{"formula": "platinum dialuminide", "sg": "#225", "case": "one excess Cl atom, having taken the site of one Pt, which it pushed off", "xc": "DFT (PBEsol)", "remark": "not checked against measurements", "formation energy relative to that of Cl's most stable site (extreme Pt-rich limit, where a native defect costs no energy) [eV]": 0.00, "formation energy relative to that of Cl's most stable site (extreme Al-rich limit, where a native defect costs no energy) [eV]": 1.15, "formation energy relative to that of Cl's most stable site (chemical potentials midway between their two extremes) [eV]": 0.55}
{"formula": "Al8Mo3", "sg": "#12", "case": "off-center Cl on the Al site, the 4i Al site whose nearest neighbor is Al at 2.65 Å, cell with β = 101°", "xc": "DFT (PBEsol)", "remark": "not checked against measurements", "formation energy relative to that of Cl's most stable site (extreme Al-rich limit, where a native defect costs no energy) [eV]": 2.89, "formation energy relative to that of Cl's most stable site (extreme Mo-rich limit, where a native defect costs no energy) [eV]": 0.58, "formation energy relative to that of Cl's most stable site (chemical potentials midway between their two extremes) [eV]": 1.21}